Computed values

With DFT-r2SCAN, we obtain for Ag5Zn2Sn (space group Immm) an average volume per atom of 17.7 Å³/atom.

Calculations on Ta2VRu (space group P4/mmm) with DFT-r2SCAN yield an electronic density of states N(EF) with SO coupling of 0.50 per eV per atom and a cohesive energy with SOC of 6.79 eV per atom.